DFT results

Q: What does r2SCAN meta-GGA give for a neutral Mgᵢ center in magnesium titanate (P-1, triclinic) (30-atom host supercell, chemical potentials taken from the elemental phases)?
A: The ΔE_f is 1.55 eV.

Q: What does DFT (PBE) give for a neutral Vac_O center (site 1 of 2) in BaO₉Sr₂Ti₃ (P-3m1, trigonal) (30-atom host supercell, chemical potentials taken from the elemental phases) (remark: doubtful: it includes the strain energy of another functional's geometry)?
A: The ΔE_f is 5.21 eV.

Q: What does DFT (PBEsol) give for a neutral Vac_O center (site 1 of 8) in ordered Hf₀.₇₅Zr₀.₂₅O₂ (P1, triclinic) (24-atom host supercell, chemical potentials taken from the elemental phases) (remark: doubtful: it includes the strain energy of another functional's geometry)?
A: The ΔE_f is 6.42 eV.

Task: estimate the DFT (PBE) result for a neutral Cd vacancy (site 1 of 4) in Cd4S3Se (P3m1) (32-atom cell, from the pure elements).
Answer: ΔE_f 3.77 eV

Q: What does MACE-MPA-0 (machine-learned potential) give for a neutral Vac_As center (site 3 of 3) in ordered AlAs₀.₅Sb₀.₅ (P3m1, trigonal) (48-atom host supercell, chemical potentials taken from the elemental phases)?
A: The ΔE_f is 3.15 eV.

Task: estimate the MACE-MPA-0 (machine-learned potential) result for a neutral Ptᵢ center in MnP-type platinum silicide (silicon-rich, 32 atoms/cell).
Answer: ΔE_f 3.33 eV

Q: What does DFT (PBEsol) give for a neutral Cd_P center in Cd₂ClP (R3m, rhombohedral) (28-atom host supercell, chemical potentials taken from the elemental phases)?
A: The ΔE_f is 1.13 eV.

Task: estimate the PET-MAD-S 1.6 (machine-learned potential) result for a neutral Vac_N center (next to 6 Zr) in N₃TiZr₂ (P-3m1, trigonal) (24-atom host supercell, chemical potentials taken from the elemental phases).
Answer: ΔE_f 2.95 eV